Calculated properties

Within DFT-r2SCAN, carbon-site fluorine neighboring silicon-site boron in 4H-carborundum (lowest-energy configuration for each charge state) (remark: not checked against measurements) is found to have a lowest eigenvalue of the elastic dipole tensor in charge state 0 (positive for lattice expansion) of -18.3 eV, a middle principal value of the elastic dipole tensor Pij at q = 0 (positive = expands the crystal) of 6.0 eV and a largest eigenvalue of the defect force-dipole tensor at charge 0 (positive when the defect expands the lattice) of 7.7 eV.
Within DD-r2SCAN, a substitutional indium impurity neighboring a substitutional boron impurity in diamond cubic elemental silicon (total magnetic moment 0 μB for q = 0 and 1 μB for q = -1) (remark: the spin is unsure) is found to have an acceptor ionization energy (0/−) of 0.21 eV and a (0/−) defect level below the bottom of the conduction band of 0.94 eV.
Within r2SCAN-D4/SMD//B3LYP-D4, the aqueous-phase oxidation of Si(OH)3-GeH3 (a model cluster for SiGe) with H2O2 at the Si-Ge bond (3 additional explicit water molecules, 1 M etchant, stepwise oxidation, alternative to the lowest pathway found) (remark: this method missed its lab check; ωB97M-V's barriers for Ge and SiGe are far above those from measured etch rates) is found to have a largest free energy barrier at 25 °C measured from the reactants or any preceding minimum of 58.1 kJ/mol.
the reaction SiFI3* → SiI3* + F* on Si-terminated NiSi2(111) was studied in r2SCAN+rVV10//rev-vdW-DF2 (remark: not checked against measurements), where its ΔrE for separately adsorbed species equals -1.18 eV.
Within RPBE on r2SCAN geometries, Ti migration by the vacancy mechanism in HfN (Fm-3m) (on Hf's site, paired with a vacancy of Hf) (remark: not checked against measurements) is found to have a vacancy–solute binding energy, positive for attraction of 0.03 eV.
Within r2SCAN with HSE06 band edges, Mg on Y's site in YAl3N4 (Cm) (an ordered alloy, in the growth that favours it most, with chemical potentials relative to the elements of -0.85 eV for Mg and -2.89 eV for Y) (remark: the host itself is unstable; the chemical potentials are unsure; not checked against measurements) is found to have a formation energy at the VBM for charge state +1 of -1.03 eV, a formation energy at the VBM for charge state 0 of -0.45 eV, a formation energy at the VBM for charge state -1 of 0.74 eV and a formation energy for EF in the middle of the band gap of -1.12 eV.
Within LAK on r2SCAN geometries, an O atom (bonded to 2 In and 2 Ga; 3.66 Å from the defect) at interstitial H (charge +1; as a hydroxyl; nearest metals In at 2.6 Å, In at 2.6 Å, Zn at 2.8 Å, Ga at 3.0 Å and Ga at 3.0 Å) in InGaZnO4 in a low-density amorphous state at 5.53 g/cm³ (remark: such values missed their lab check; a learned potential made the glass) is found to have a NQCC C_Q for ¹⁷O of 1.51 MHz.
Within PBEsol with a finer k-mesh on r2SCAN+rVV10 geometries, a shorted capacitor of polar (Pca21) ZrO2 (111) between Rh(111) electrodes (6 cation planes thick, fcc Rh strained to fit the film, abrupt single-domain model, polarization counted from cubic fluorite) (remark: the same calculation in r2SCAN+rVV10 missed its lab check; includes any change in the interface's bonding) is found to have a Φn(P away from electrode) − Φn(P toward electrode) of -0.10 eV.
Within RPBE ΔSCF on r2SCAN+rVV10 geometries, a C atom (bonded to O and 2 C, and to Co of the surface) of intact adsorbed hexafluoroacetylacetone (enol) on pristine CoSi2(111) terminated by a complete Si–Co–Si triple layer (areal coverage of 0.91 per square nanometer) (remark: its lab check passed, but had no case like this) is found to have a binding energy of the C 1s photoemission line (zero at the Fermi level, calibrated using one measured line) of 285.74 eV.
Within BEEF-vdW on rescaled rev-vdW-DF2 geometries, a substitutional Mg impurity at a lattice site 4.1 Å beneath the (111) surface of Cu (remark: the same calculation in rev-vdW-DF2 missed its lab check on pure metals) is found to have a substitution energy of Mg for Cu relative to bulk Mg and bulk Cu of -0.13 eV.
Within PBEsol on r2SCAN+rVV10 geometries, the Ruddlesden-Popper phase Sr4Hf3O10 (P21/c symmetry, relaxed to zero stress, a ≤ b along the ideal RP parent axes) (remark: not checked against measurements; the Ruddlesden-Popper cell can't hold tilts that may lower it) is found to have an a-axis Born effective charge averaged over the O atoms of -2.68 e, an average Born effective charge of O along the b axis of -2.68 e and a mean Born effective charge Z*cc of O of -2.65 e.
Oxygen-site fluorine in tetragonal strontium titanium trioxide (charge +1, on the O site with 2 Ti at 1.96 Å and 4 Sr at 2.67 to 2.85 Å, atom: O with 2 Ti at 1.81 to 2.02 Å and 4 Sr at 2.68 to 2.91 Å, 3.9 Å from the defect) was studied in PBEsol ΔSCF on r2SCAN geometries (remark: such values missed their lab check), where its O 1s core-level shift relative to the same site in the perfect crystal equals 0.47 eV and its ΔEB(O 1s) relative to the perfect-crystal O site average equals 0.47 eV.
Ag at the bcc Mo Σ11 (332)[1-10] symmetric tilt boundary (solute on the Mo site 1.9 Å away from the interface plane, boundary area of 0.93 nm² per solute atom) was studied in DFT-r2SCAN (remark: this method missed its lab check), where its segregation energy ΔE_seg from a bulk Mo substitutional site (negative if bound) equals -0.72 eV.
The initial uptake of bis(ethylcyclopentadienyl)ruthenium after the inhibitor trimethylamine (100 Pa; a full layer wherever it stays) on bare Ru(0001) versus methylated amorphous SiO2 (a model of SiOCH), with 2.8 Si-CH3 and 1.4 OH per nm² (10 Pa precursor partial pressure) was studied in transition-state theory on r2SCAN+rVV10 (no better than guessing on published processes) (remark: this method missed its lab check on sticking probabilities; first steps on ideal surfaces, not a film's selectivity; one patch of a glass that a learned potential made; the slab may have a lower form; this approach missed its lab check on selectivity; uptake on Ru(0001) is rough; uptake on SiOCH may be too high), where its log10 uptake rate on Ru(0001) minus log10 uptake rate on SiOCH at 250 °C equals 11.2 and its log10 uptake rate on Ru(0001) minus log10 uptake rate on SiOCH at 350 °C equals 8.5.
Phosphorus-site oxygen in cubic boron monophosphide (charge-neutral paramagnetic centers with 1 unpaired electron, N_def = 1×10^20 cm^-3) was studied in HSE06 (partly with r2SCAN force constants) + T-matrix and Boltzmann transport (remark: the same calculation in r2SCAN missed its lab check; leaves out scattering by the defect's spin or reorientation; from a small supercell, whose images affect the defect strongly), where its average phonon-defect scattering rate at 1.5 THz equals 0.072 ns⁻¹, its average phonon-defect scattering rate at 2 THz equals 0.23 ns⁻¹, its average phonon-defect scattering rate at 3 THz equals 1.2 ns⁻¹, its average phonon-defect scattering rate at 4 THz equals 4.3 ns⁻¹, its average phonon-defect scattering rate at 6 THz equals 34 ns⁻¹ and its average phonon-defect scattering rate at 8 THz equals 57 ns⁻¹.
electron-impact cracking of ReOF gas to ReF⁺ + O + 2e⁻ was studied in PBE0-D3(BJ)//ωB97X-D3(BJ) (remark: not checked against measurements), where its 0 K thermochemical threshold energy equals 14.68 eV.